Simulation summary

tetragonal Mg<sub>2</sub>Sc<sub>2</sub>Ir<sub>4</sub>B (space group I4/mmm), Cd on the Mg site (Cd<sub>Mg</sub>), substitution level 1/8 | GAM | electronic DOS in a window of about ±0.4 eV centered on the Fermi energy 0.302 states/eV per atom